Simulation summary

Crystal	Case	Method	Remark	Isotropic ²⁹Si hyperfine coupling a [MHz]	Axial ²⁹Si hyperfine coupling b (A∥ = a + 2b) [MHz]
silicon	Ir interstitial defect, charge 0, spin 1/2, about Cs symmetry, nucleus: Si with 4 Si at 2.33 to 2.37 Å, 2.33 Å from the atom with the most spin	HSE06	the isotropic part lacks core polarization	9.89	0.50